Simulation summary

| compound | symmetry | system | theory | computed band gap [eV] |
|---|---|---|---|---|
| AgCu<sub>2</sub>Sn | I-4m2 | using the AgCu<sub>2</sub>Al cell parameters | r²SCAN | 0.00 |
| HfSiGe<sub>2</sub>O<sub>8</sub> | Cmmm | - | HSE | 4.29 |